Computed values

| crystal | space group | system | theory | remark | result |
|---|---|---|---|---|---|
| AlWTiHf2N5 | Imm2, #44 | under uniaxial strain of +2% in the [010] direction, other dimensions fixed | r2SCAN meta-GGA | - | average DOS within approximately ±0.2 eV of the Fermi level 0.365 states/eV per atom; elastic strain energy 6.955 meV per atom; applied uniaxial stress (σ > 0 for tension) 10.74 GPa |
| ordered CuSnP1.5Sb0.5 | C2, #5 | - | HSE06 hybrid DFT | - | computed band gap Eg 0.00 eV |
| Au2SnSb | R-3m, #166 | - | GGA-PBEsol | - | volume per atom 22.5 A^3/atom |
| murdochite (Cu6PbO8) | - | at a pressure of 6 GPa | optB88-vdW | - | average DOS within approximately ±0.4 eV of the Fermi level 0.422 states/eV per atom |
| ordered SnSe0.75Te0.25 | - | nanosheet, using the Ge4Se3Te cell parameters | GGA-PBEsol | doubtful: the gap is so narrow that the bands may be inverted | electron effective mass 0.43 m0 |
| CdSnAsSb | Cc, #9 | [001] axis strained uniaxially by -1% | GGA-PBEsol | - | elastic strain energy 0.608 meV per atom; applied uniaxial stress (σ > 0 for tension) -0.586 GPa |
| Zr2GaC MAX phase | - | - | PET-MAD-S 1.6 (machine-learned potential) | - | volume per atom 17.0 A^3/atom |
| ZrSnS2Se2 | P3m1, #156 | ε_biax = +2.4% in the (0001) plane, all other strains zero | PET-MAD-S 1.6+D3(BJ) (machine-learned potential) | - | elastic strain energy 13.78 meV per atom; direction-averaged in-plane stress σip (positive for tension) 3.543 GPa |
| Sr2Cu2CdO2Se2 | I4/mmm, #139 | - | r2SCAN meta-GGA | - | volume per atom 18.3 A^3/atom |
| MnGe2 | I4/mcm, #140 | - | DFT-LDA | - | average DOS within approximately ±0.4 eV of the Fermi level 0.824 states/eV per atom; maximum spin magnetic moment on a single atom 0.000 μ_B |
| palladium monosulfide (PdS) | P6_3/mmc, #194 | biaxially strained by +1% in the (0001) plane | DFT-LDA | - | average DOS within approximately ±0.2 eV of the Fermi level 0.499 states/eV per atom; elastic strain energy 1.550 meV per atom; direction-averaged in-plane stress σip (positive for tension) 1.883 GPa |
| Ti2MnAu9 | P4/mmm, #123 | - | DFT-LDA | - | computed band gap Eg 0.00 eV |